interstitial Sr atom in OSG (SiCOH) with two methyl groups per three Si atoms, charge q = +2, average of all cells | r²SCAN+rVV10 on r²SCAN geometries (remark: not checked against measurements; the glass is a bond-switching model) | barrier to migrate 10 Å from its lowest site: 1.72 eV
the aqueous cleavage of the Si-N bond of SiF3-NHSiH3 (a cluster model of silicon nitride) by H2SO4, 3 further explicit waters, etchant at 1 mol/L, its parts already together, associative path | PBE0-D3(BJ)/SMD//B3LYP-D4 (remark: this method missed its lab check) | Gibbs energy of the reactant complex relative to the separated reactants (25 °C): 30.2 kJ/mol | Gibbs energy of the first transition state relative to the separated reactants (Si-O forms, 25 °C): 43.8 kJ/mol | Gibbs energy of the first intermediate relative to the separated reactants (adduct, 25 °C): 34.1 kJ/mol | Gibbs energy of the second transition state relative to the separated reactants (H transfer, 25 °C): 33.3 kJ/mol | Gibbs energy of the second intermediate relative to the separated reactants (adduct, 25 °C): 0.6 kJ/mol | Gibbs energy of the product complex relative to the separated reactants (25 °C): -29.6 kJ/mol